First-principles data

Within hybrid DFT (HSE06), In3Cr2NiO6 (C2/m) (remark: not the ground state) is found to have a DOS within ~0.4 eV of EF of 0.238 states/eV per atom, a spin polarization P close to the Fermi level of 75.89 % and a largest atomic spin magnetic moment of 2.593 μB.
Within DFT-PBEsol, CuNiBi2In8 (#139) is found to have a DOS within ~0.4 eV of EF of 0.447 states/eV per atom, an arithmetic mean of the Voigt and Reuss shear moduli of 14.02 GPa, a modulus of elasticity (Hill average) of 38.73 GPa, a maximum zone-centre vibrational frequency of the computational cell of 177.1 cm-1, a mixing energy relative to NiBiIn4 and CuBiIn4 in the P4/mmm structure of 0.018 meV atom⁻¹ and a ν (Hill average) of 0.381.
ordered LaNiAs0.5P0.5 (#38) was studied in DFT-PBEsol, where its DOS within ~0.4 eV of EF equals 0.553 states/eV per atom.
Within r2SCAN+D3(BJ)-ATM, ordered ScP0.8As0.2 (#71) is found to have a DOS within ~0.4 eV of EF of 0.115 states/eV per atom.
AuAgInSn3 (Pmm2) was studied in hybrid DFT (HSE06), where its DOS within ~0.4 eV of EF equals 0.359 states/eV per atom and its mixing energy relative to AuAgIn4 and AuAgSn4 in the P4/mmm structure equals -2.233 meV atom⁻¹.
Sr3Fe2PbO9 (P-3m1) was studied in DFT-PBEsol (remark: doubtful: it relaxed to a cell whose proportions differ from the given one's by over 8%), where its DOS within ~0.4 eV of EF equals 0.276 states/eV per atom, its spin polarization P close to the Fermi level equals -53.44 %, its arithmetic mean of the Voigt and Reuss shear moduli equals 55.80 GPa, its modulus of elasticity (Hill average) equals 135.1 GPa, its second-order elastic constant C11 equals 208.7 GPa and its second-order elastic constant C12 equals 68.69 GPa.
Pd (#225) was studied in SG4, where its DOS within ~0.4 eV of EF equals 1.773 states/eV per atom.
Within DFT (LDA), ZrNiSi (#62) (at the lattice parameters of ZrPtSi) is found to have a DOS within ~0.4 eV of EF of 0.538 states/eV per atom.
Pt4AgCu5 (Pmmm) was studied in MS-PBEl, where its DOS within ~0.4 eV of EF equals 0.845 states/eV per atom.
Within DFT-PBEsol, FeRu2In (R-3m) is found to have a DOS within ~0.4 eV of EF of 0.875 states/eV per atom, an arithmetic mean of the Voigt and Reuss shear moduli of 77.84 GPa, a modulus of elasticity (Hill average) of 208.4 GPa, a second-order elastic constant C11 of 337.0 GPa, a second-order elastic constant C12 of 164.6 GPa and a second-order elastic constant C13 of 145.4 GPa.
Within vdW-DF, TaOsRh2 (#12) is found to have a DOS within ~0.4 eV of EF of 0.703 states/eV per atom.
BaCuSnGe2 (#107) was studied in DFT (r2SCAN), where its DOS within ~0.4 eV of EF equals 0.277 states/eV per atom, its maximum zone-centre vibrational frequency of the computational cell equals 179.7 cm-1 and its mixing energy relative to BaCuSn3 and BaCuGe3 in the I4mm structure equals 19.36 meV atom⁻¹.